When Ag2 Mg1 S4 Si1 (#121) is calculated with DFT-LDA, the static dielectric constant is 8.5. When Ga3AlN3As (P3m1) (+1.2% shear strain between [1-100] and [11-20]) is calculated with DFT (PBEsol) (remark: without LO-TO splitting), the highest zone-center phonon frequency is 621 cm-1. When In2Ga2P3Sb (Cmm2) is calculated with HSE06 hybrid DFT, the volume is 25.0 Å³/atom. We ran r2SCAN meta-GGA on F1 Pd1 Se2 (#20) (+3% uniaxial strain along [100]) and found that its longest distance from Se to its first shell of neighbours is 2.830 Å and its mean transverse strain is -0.962 %. We ran PBEsol on HSE06 bands + SOC on NaCl-type CaTe (+4.5% biaxial strain in the (110) plane) and found that its electron mobility at 300 K (mean over directions) is 60.45 cm²/(V s), its electron mobility at 300 K (in the strained plane, on average) is 57.36 cm²/(V s), its electron mobility at 300 K (normal to the strained plane) is 66.62 cm²/(V s), its hole mobility at 300 K (mean over directions) is 66.16 cm²/(V s), its hole mobility at 300 K (in the strained plane, on average) is 49.04 cm²/(V s) and its hole mobility at 300 K (normal to the strained plane) is 100.4 cm²/(V s). When Au1 C1 N1 S1 (#160) is calculated with RPA@r2SCAN, the formation energy is 0.53 eV/atom. When Ba2 O4 Pt1 (#65) is calculated with DFT (PBEsol), the shear modulus (Hill average) is 34.35 GPa, the Young's modulus (Hill average) is 91.50 GPa, the Poisson's ratio (Hill average) is 0.332, the longitudinal speed of sound in a polycrystal is 4.560 km/s and the transverse speed of sound in a polycrystal is 2.288 km/s. We ran optB88-vdW on Hf1 S4 Se6 Sn4 (#156) and found that its volume is 25.6 Å³/atom. We ran r2SCAN meta-GGA on PdS (P42/mmc) and found that its lattice constant a is 3.496 Å, its lattice constant c is 6.164 Å, its density is 6.103 g/cm³, its mean distance to the nearest neighbour is 2.330 Å and its mean distance from S to its 4 nearest neighbours is 2.330 Å. In experiments on PdS (tetragonal, P42/m), the density is 6.6 g/cm³ (298.15 K). We ran Tersoff (force field) on zinc-blende Si0.5Ge0.5 (at 4.5 GPa) and found that its volume is 20.3 Å³/atom. We ran DFT (PBEsol) on Ca4S3Se (P4/mmm) (at 0.5 GPa) (remark: without LO-TO splitting) and found that its highest zone-center phonon frequency is 281 cm-1. We ran PET-OMat-S (machine-learned potential) on Co4 Ni1 Pt1 (#191) (at 6 GPa) and found that its lowest optical phonon at the zone centre (negative if imaginary) is 85.81 cm⁻¹. We ran DFT (PBEsol) on Au1 Cu2 Mg1 (#123) and found that its elastic Debye temperature is 289.2 K. When PbMgSeTe (R3m) is calculated with PET-MAD-S 1.6 (machine-learned potential) (remark: doubtful), the mean lattice thermal conductivity at 300 K is 1.094 W/(m K), the lattice thermal conductivity across the c axis at 300 K is 1.087 W/(m K), the lattice thermal conductivity along the c axis at 300 K is 1.107 W/(m K) and the mean lattice thermal conductivity at 300 K with a single isotope of each element is 1.097 W/(m K). When Ag1 Bi1 O1 Te1 (#129) is calculated with r2SCAN meta-GGA, the lattice constant a is 4.094 Å, the lattice constant c is 10.14 Å, the density is 9.000 g/cm³, the mean distance to the nearest neighbour is 2.635 Å, the shortest distance from Ag to its first shell of neighbours is 2.895 Å and the longest distance from Ag to its first shell of neighbours is 2.904 Å. When Ba1 Li1 Sb2 Tl1 (#119) is calculated with SOGGA11, the calculated band gap is 0.00 eV.